DFT results

Task: estimate the RPBE//rev-vdW-DF2 result for the dissociation of adsorbed OH into adsorbed H and O on Mo(110).
Answer: activation energy from the adsorbed reactant 0.64 eV

Task: estimate the transition-state theory on HSE06-D3(BJ)//r2SCAN+rVV10 result for bis(cyclopentadienyl)ruthenium adsorbed on a full inhibitor layer of acetylacetone (enol) (bound by Hacac + NH2* → C5H7O2* + NH3; 3.4 per nm²) on amorphous Si₃N₄ surface with 4.3 NH₂ nm⁻² and 4.3 NH nm⁻² (1.16 nm² periodic slab, gas held at 10 Pa) (remark: not checked against measurements; one patch of a glass that a learned potential made; the slab has a lower form; with estimated vibrations).
Answer: log10(equilibrium coverage) of the molecularly adsorbed species at 250 °C, as a fraction of sites and with reactions neglected -7.2

Task: estimate the PBE0-D3(BJ)//ωB97X-D3(BJ) result for the product complex of the gas-phase ligand exchange Mo(CH2CHCH2)Cp(CO)2 + AlH3 → MoHCp(CO)2 + AlH2(CH2CHCH2) (calculated as a singlet) (remark: not checked against measurements).
Answer: H_rel (298 K, separated reactants as zero) -112.9 kJ/mol

Q: What does RPBE//r2SCAN+rVV10 give for the reaction ZrI4* → Zr vacancy + ZrI4(g) at a top Zr atom (originally bonded to already come out onto the surface, 6.4 Å from its site, and has 6 F) on fluorinated monoclinic ZrO2(-111), with 18.0 F per nm² (in a rebuilt form of the surface, 1.33 nm² cell) (remark: not checked against measurements; a state may be metastable; includes a rearrangement of the surface; the surface has many rebuilt forms, and lower ones may exist; the surface is metastable, as it has a lower form)?
A: The energy change on desorption of the etch product is -0.05 eV.

Q: What does hybrid DFT (HSE06) give for an O vacancy with 2 N in place of 2 O beside it near the interface of amorphous Al₂O₃ on amorphous InGaZnO₄ (0.4 Å from interface 2 on the amorphous Al₂O₃ side) (remark: one site in one model)?
A: The integrated spin density in charge state +3 is 1 Bohr magnetons and the Hirshfeld spin moment of the N atom carrying the most spin, charge state +3 is 0.51 Bohr magnetons.

Task: estimate the DFT-PBEsol result for LiB (P63/mmc) (r2SCAN structure) (remark: the lattice has imaginary phonons at 295 K in one or more functionals).
Answer: (ρ₀λ)_a, constant mean free path 56.8 ×10⁻¹⁶ Ω m², ρ₀λ product along c (constant mean free path approximation) 7.56 ×10⁻¹⁶ Ω m² and ρ×λ figure of merit (constant mean free path, from the isotropic average of the conductivity tensor) 17.9 ×10⁻¹⁶ Ω m²

Task: estimate the ωB97X-D3(BJ) result for gaseous RhH(CO)3⁻ (doublet, anion of: tricarbonylhydridorhodium).
Answer: zero point energy (ZPE) 0.807 eV, lowest normal-mode frequency (harmonic) 55 cm-1 and highest vibrational frequency in the harmonic approximation 2059 cm-1

Q: What does rev-vdW-DF2 give for an ordered monolayer of the thiol C12H26S (R-SH → RS* + H*, R = dodecyl, H* on a surface anion) on bare m-WO₃(001) surface (molecules packed at 1.84 per nm², 1 to a cell) (remark: protons moved, so the layer isn't quite the equation's product)?
A: The number of tail bonds in the gauche conformation is 0 per cell, the average number of molecule–surface bonds is 1 per molecule and the length of the bond between the molecule's sulfur atom and the surface tungsten atom is 2.81 Å.

Task: estimate the r2SCAN+rVV10//rev-vdW-DF2 result for dissociation of adsorbed HCN into CN* and H* on Si-terminated Mo₃Si(110) (remark: the same calculation in rev-vdW-DF2 missed its lab check).
Answer: activation energy from the adsorbed reactant 1.07 eV and energy of the activated complex relative to the reactant in the gas phase -0.52 eV

Q: What does RPBE + harmonic transition-state theory on rescaled r2SCAN geometries and vibrations give for H migration by the interstitial mechanism in Mo2C (Pbcn) (no tunneling, in the slowest direction, along [100]) (remark: not checked against measurements)?
A: The log₁₀[D(100 °C)/(m² s⁻¹)] is -20.7, the log₁₀[D(400 °C)/(m² s⁻¹)] is -14.1, the log₁₀[D(800 °C)/(m² s⁻¹)] is -11.2, the diffusion E_a (local Arrhenius slope, 400 °C) is 1.07 eV and the log₁₀ of the diffusivity prefactor in m²/s at 400 °C is -6.1.

Q: What does DFT (r2SCAN) give for the Σ33 (441)[1-10] CSL symmetric tilt grain boundary in Ag (fcc) (remark: a lower structure may exist; may depend on the cell's size)?
A: The distance from the center of the largest interstitial hole to the nearest nucleus is 2.33 Å.

Q: What does r2SCAN+rVV10 give for a (001)-oriented SrIrO₃/P4mm-BaTiO₃/SrIrO₃ heterostructure with SrO-terminated electrodes under short-circuit boundary conditions (thickness 17 cation planes, terminated by TiO₂, SrIrO₃ in the cubic perovskite structure strained to match the ferroelectric, abrupt junctions, single-domain state) (remark: not checked against measurements)?
A: The min. principal electrode strain for lattice matching to the film (tensile > 0) is 0.1 % and the maximum principal strain of the electrode matched to the film (tensile positive) is 0.1 %.

Task: estimate the PBE0-D3(BJ)/SMD//B3LYP-D4 result for the transformation of H₂O₂ plus InCl₂(PH₂)(H₂O) into H₂O plus InCl₂(OPH₂)(H₂O) under aqueous conditions (1 mol dm⁻³ in pure water, undissociated forms, no explicit solvent) (remark: checked against only a few measurements).
Answer: change in Gibbs energy on reaction at 25 °C -269.6 kJ/mol

Q: What does RPBE//r2SCAN+rVV10 give for the etch step *ZnF2 + *O + HF(g) + H2O(g) → *ZnF2-F + *O-H + H2O(g) (HF splitting its H-F bond over ZnF2 and O, with H2O as the proton's relay) on fluorinated wurtzite ZnO(0001), with 5.6 bridging F per nm² (1.08 nm² supercell) (remark: not checked against measurements; a higher saddle may lie on the way; other bonds change too; the barrier may be largely the molecule's release from another site; the polar slab has an unscreened field; the product isn't quite the equation's)?
A: The activation energy of the reverse reaction, measured from the adsorbed products is 1.03 eV.

Task: estimate the ωB97X-D3(BJ) result for gaseous Mo(NtBu)Br⁺ (triplet, cation of: bromo(tert-butylimido)molybdenum).
Answer: Hirshfeld charge of the molybdenum atom 0.89 e, Hirshfeld charge on the NtBu ligand 0.17 e, Hirshfeld charge of the bromine atom -0.06 e, Hirshfeld atomic spin population of molybdenum 2.05, integrated Hirshfeld spin density on the tert-butylimido ligand -0.16 and Hirshfeld atomic spin population of bromine 0.11

Task: estimate the HSE06 (partly with r2SCAN force constants) + T-matrix and Boltzmann transport result for beryllium at the silicon position (BeSi) in 4H-SiC (P6₃mc) (4H, hex. Si site, net charge -2, 1E+20 defects/cc, excl. free-carrier scattering, orientation avg.) (remark: the same calculation in r2SCAN missed its lab check on dopants that give free carriers; the defect's scattering is probably a little low; the change in the bonds probably reaches beyond the atoms calculated).
Answer: κ_ph at 300 K for a 20 nm phonon-boundary scattering length 28.9 W/(m·K), κ_ph at 300 K for a 100 nm phonon-boundary scattering length 75.8 W/(m·K) and κ_ph at 300 K for a 1000 nm phonon-boundary scattering length 183 W/(m·K)

Q: What does r2SCAN ΔSCF on r2SCAN+rVV10 geometries give for a W atom (in C4O4W; bonded to 4 C, and to 4 Ru of the surface) of the adsorbed product of the step W(CO)5* → W(CO)4* + CO* (earlier: W(CO)6 dissociates at its bond to CO) on clean Ru(0001) surface (areal coverage of 0.99 per square nanometer) (remark: its lab check passed, but had no case like this; its calibration, in a metal, may not carry over; the product may have lower forms; less sure for a transition metal in a compound)?
A: The W 4f7/2 BE (vs. E_F, one-point calibration to experiment) is 30.93 eV.

Q: What does LAK on r2SCAN geometries give for an In atom (bonded to 5 O at 2.03 to 2.29 Å) in amorphous In2O3 (defect-free, quenched sample 2) (remark: such values missed their lab check, which had only other elements; a learned potential made the glass)?
A: The ¹¹⁵In C_Q is 265 MHz.

Q: What does optB88-vdW//rev-vdW-DF2 give for SiHI adsorbed on Si-terminated tetragonal WSi2(112) (remark: the same calculation in rev-vdW-DF2 missed its lab check)?
A: The ΔE_f (vs. SiH₄(g), HI(g), H₂(g)) is -1.59 eV.

Task: estimate the LDA on PBEsol geometries result for randomly located silicon vacancy defects (V_Si) in W₅Si₃ (I4/mcm) (6.2 defects per 100 lattice sites, i.e. 17% of the Si sublattice).
Answer: N(E_F) 0.55 states/(eV atom)

Q: What does ωB97M-V//ωB97X-D3(BJ) give for the gas-phase dissociation Mo(PMe3)⁻ → Mo⁻ + PMe3 (remark: not checked against measurements)?
A: The dissociation energy at 0 K is -0.04 eV.

Q: What does rev-vdW-DF2//r2SCAN+rVV10 give for the reaction RuO4 → RuO3* + O* at a full inhibitor layer of thiophene (bound by thiophene → C4H3S* + ½ H2; 3.9 per nm²), less one molecule per cell, on bare TiN(100) (1.78 nm² cell) (remark: not checked against measurements; its electronic state is in doubt; other bonds change too)?
A: The reaction energy with the products still adsorbed, referenced to the separated reactants is -5.59 eV.

Task: estimate the LAK on r2SCAN geometries result for an O atom (bonded to 1 In, 1 Ga and 1 Zn; 3.44 Å from the defect) at an O vacancy (charge 0; the missing O was bonded to 1 In and 3 Zn; nearest metals Zn at 1.5 Å, Zn at 1.7 Å, Zn at 1.8 Å, In at 2.3 Å and Zn at 3.3 Å) in amorphous In-Ga-Zn-O (In:Ga:Zn = 1:1:4) (remark: such values missed their lab check; a learned potential made the glass).
Answer: ¹⁷O quadrupolar coupling constant C_Q 4.80 MHz

Task: estimate the r2SCAN + one-dimensional multiphonon theory with HSE06 coupling result for phosphorus at the gallium position (PGa) in zinc blende GaAs (spin magnetic moments of 0 and 1 μB in charge states +2 and +1, respectively) (remark: from an extrapolated curve; other routes probably dominate; such values missed their lab check badly, and real capture can be far faster).
Answer: electron-capture cross section of the +2 charge state at 300 K, direct multiphonon process 8.3e-16 cm²